Zr2W2C3 [R3m], +0.5% biaxial strain in the (0001) plane
functional: r²SCAN
density of states within about 0.2 eV of the Fermi energy: 0.429 states/eV per atom
elastic strain energy: 0.941 meV/atom
average in-plane stress (tensile positive): 2.239 GPa